a (11-20)-oriented PdAuSnSb surface (P3m1, No. 156) (film thickness 8.4 Å) was studied in hybrid DFT (HSE06), where its density of states within about 0.2 eV of the Fermi energy equals 0.327 states/eV per atom.
Fe2Pt2PdNi (Cm, No. 8) was studied in SevenNet-l3i5 (machine-learned potential), where its G_VRH equals 61.68 GPa, its VRH-averaged elastic modulus E equals 167.0 GPa, its νH equals 0.354, its longitudinal sound speed in the polycrystalline material equals 4.503 km/s, its polycrystalline transverse sound velocity equals 2.141 km/s and its Debye temperature (elastic) equals 299.5 K.
A neutral Pd vacancy in ScPdGa4 (P21/m) (24-atom cell) was studied in DFT (PBEsol), where its density of states within about 0.4 eV of the Fermi energy equals 0.348 states/eV per atom.
Within DFT (r2SCAN), a thin (010)-oriented layer of Fe5Ni (t_film ≈ 15 Å, surface ∥ parent {110}_cubic, outermost Fe → Cr) (remark: doubtful: the result may owe much to the strain of another method's geometry) is found to have a net magnetization of 2.19 Bohr magnetons per atom.
Within PBEsol+SOC, Sc3Zn4Si2 (P-62m, No. 189) (remark: doubtful: it includes the strain energy of another functional's geometry) is found to have a formation enthalpy of -0.61 eV per atom.
a (010)-oriented ordered Rb0.5K0.5PtO2 surface (Amm2, No. 38) (film thickness 7.1 Å) was studied in DFT (r2SCAN), where its nearest-neighbor distance averaged over all atoms equals 2.148 angstrom, its extent of the slab's atomic coordinates along the surface normal equals 4.562 angstrom and its minimum interatomic distance equals 1.958 angstrom.
A Sn_In center in WPt6In (P4/mmm, No. 123) (1 in every 4 substituted) was studied in hybrid DFT (HSE06), where its substitutional energy equals 0.60 eV.
SrLiCuO2 (P-4m2, No. 115) was studied in PBEsol+D3(BJ) (remark: doubtful: it includes the strain energy of another functional's geometry), where its formation enthalpy equals -1.79 eV per atom.
Within vdW-DF-C09, Nb2Rh (I4/mcm) (remark: doubtful: it includes the strain energy of another functional's geometry) is found to have a formation enthalpy of -0.23 eV per atom.
Within hybrid DFT (HSE06), a Br_I center in BeAg2I4 (I-42m, No. 121) (dopant: Br, 12.5%) is found to have a calculated largest energy gap near the Fermi level of 3.532 eV and a calculated HOMO-LUMO gap of 3.532 eV.
Within hybrid DFT (HSE06), ZrTe (P-6m2) is found to have a density of states within about 0.4 eV of the Fermi energy of 0.152 states/eV per atom.
A Nb_Si center in beta-Si3N4 (P63/m, No. 176) (1 in every 18 substituted) was studied in DFT (r2SCAN) (remark: doubtful: differences from other cells or methods may come from unequal k-meshes, smearings or other settings), where its maximum atom-resolved spin moment equals 0.459 μB.